Calculated properties

[DFT (r2SCAN)] PrGaO₃ (praseodymium orthogallate) (space group #62): vibrational contribution to the free energy at 50 K = 60 meV atom⁻¹, vibrational contribution to the free energy at 100 K = 59 meV atom⁻¹, vibrational contribution to the free energy at 200 K = 49 meV atom⁻¹, vibrational contribution to the free energy at 298 K = 32 meV atom⁻¹, vibrational contribution to the free energy at 600 K = -59 meV atom⁻¹, vibrational contribution to the free energy at 1000 K = -235 meV atom⁻¹
[DFT (r2SCAN)] CaAl12O19 (space group P63mc): vibrational contribution to the free energy at 50 K = 90 meV atom⁻¹, vibrational contribution to the free energy at 100 K = 89 meV atom⁻¹, vibrational contribution to the free energy at 200 K = 85 meV atom⁻¹, vibrational contribution to the free energy at 298 K = 76 meV atom⁻¹, vibrational contribution to the free energy at 600 K = 15 meV atom⁻¹, vibrational contribution to the free energy at 1000 K = -117 meV atom⁻¹
[DFT (r2SCAN)] Ni₂ZrSb (space group #194): vibrational contribution to the free energy at 50 K = 29 meV atom⁻¹, vibrational contribution to the free energy at 100 K = 25 meV atom⁻¹, vibrational contribution to the free energy at 200 K = 6 meV atom⁻¹, vibrational contribution to the free energy at 298 K = -25 meV atom⁻¹, vibrational contribution to the free energy at 600 K = -162 meV atom⁻¹, vibrational contribution to the free energy at 1000 K = -403 meV atom⁻¹
[DFT (r2SCAN)] HfV₂Ga₄ (space group #139): vibrational contribution to the free energy at 50 K = 34 meV atom⁻¹, vibrational contribution to the free energy at 100 K = 31 meV atom⁻¹, vibrational contribution to the free energy at 200 K = 15 meV atom⁻¹, vibrational contribution to the free energy at 298 K = -12 meV atom⁻¹, vibrational contribution to the free energy at 600 K = -138 meV atom⁻¹, vibrational contribution to the free energy at 1000 K = -363 meV atom⁻¹
[r²SCAN+U] SrFe3O(PO4)3 (space group P21/m): vibrational contribution to the free energy at 50 K = 87 meV atom⁻¹, vibrational contribution to the free energy at 100 K = 85 meV atom⁻¹, vibrational contribution to the free energy at 200 K = 77 meV atom⁻¹, vibrational contribution to the free energy at 298 K = 63 meV atom⁻¹, vibrational contribution to the free energy at 600 K = -14 meV atom⁻¹, vibrational contribution to the free energy at 1000 K = -167 meV atom⁻¹
[r²SCAN+rVV10] Tl₂CdBr₄ (space group #55): vibrational contribution to the free energy at 50 K = 11 meV atom⁻¹, vibrational contribution to the free energy at 100 K = 0.0 meV atom⁻¹, vibrational contribution to the free energy at 200 K = -38 meV atom⁻¹, vibrational contribution to the free energy at 298 K = -88 meV atom⁻¹, vibrational contribution to the free energy at 600 K = -285 meV atom⁻¹, vibrational contribution to the free energy at 1000 K = -608 meV atom⁻¹
[r²SCAN+rVV10] Rb₃CeAc₂S₆ (space group #12): vibrational contribution to the free energy at 50 K = 25 meV atom⁻¹, vibrational contribution to the free energy at 100 K = 20 meV atom⁻¹, vibrational contribution to the free energy at 200 K = -4 meV atom⁻¹, vibrational contribution to the free energy at 298 K = -39 meV atom⁻¹, vibrational contribution to the free energy at 600 K = -190 meV atom⁻¹, vibrational contribution to the free energy at 1000 K = -449 meV atom⁻¹
[DFT (r2SCAN)] MnV₃S₈ (space group #186): vibrational contribution to the free energy at 50 K = 43 meV atom⁻¹, vibrational contribution to the free energy at 100 K = 41 meV atom⁻¹, vibrational contribution to the free energy at 200 K = 29 meV atom⁻¹, vibrational contribution to the free energy at 298 K = 7 meV atom⁻¹, vibrational contribution to the free energy at 600 K = -102 meV atom⁻¹, vibrational contribution to the free energy at 1000 K = -304 meV atom⁻¹
[DFT (r2SCAN)] Zn₂As₂O₇ (zinc pyroarsenate) (space group #15): vibrational contribution to the free energy at 50 K = 72 meV atom⁻¹, vibrational contribution to the free energy at 100 K = 70 meV atom⁻¹, vibrational contribution to the free energy at 200 K = 59 meV atom⁻¹, vibrational contribution to the free energy at 298 K = 42 meV atom⁻¹, vibrational contribution to the free energy at 600 K = -48 meV atom⁻¹, vibrational contribution to the free energy at 1000 K = -220 meV atom⁻¹
[DFT (r2SCAN)] Bi2MgPtO6 (space group P21/c): vibrational contribution to the free energy at 50 K = 59 meV atom⁻¹, vibrational contribution to the free energy at 100 K = 56 meV atom⁻¹, vibrational contribution to the free energy at 200 K = 45 meV atom⁻¹, vibrational contribution to the free energy at 298 K = 26 meV atom⁻¹, vibrational contribution to the free energy at 600 K = -70 meV atom⁻¹, vibrational contribution to the free energy at 1000 K = -254 meV atom⁻¹
[DFT (r2SCAN)] alpha-zinc molybdenum oxide: vibrational contribution to the free energy at 50 K = 68 meV atom⁻¹, vibrational contribution to the free energy at 100 K = 66 meV atom⁻¹, vibrational contribution to the free energy at 200 K = 54 meV atom⁻¹, vibrational contribution to the free energy at 298 K = 35 meV atom⁻¹, vibrational contribution to the free energy at 600 K = -60 meV atom⁻¹, vibrational contribution to the free energy at 1000 K = -241 meV atom⁻¹
[DFT (r2SCAN)] CuCr₄GeS₈ (space group #216): vibrational contribution to the free energy at 50 K = 44 meV atom⁻¹, vibrational contribution to the free energy at 100 K = 43 meV atom⁻¹, vibrational contribution to the free energy at 200 K = 31 meV atom⁻¹, vibrational contribution to the free energy at 298 K = 9 meV atom⁻¹, vibrational contribution to the free energy at 600 K = -97 meV atom⁻¹, vibrational contribution to the free energy at 1000 K = -297 meV atom⁻¹